Computed values

Crystal	Functional	Remark	Segregation energy relative to the most stable site in bulk Mo (negative = favourable) [eV]
Ti diffusion along the Σ3 (112)[1-10] symmetric tilt grain boundary in bcc Mo	RPBE	the same calculation in r2SCAN missed its lab check	0.11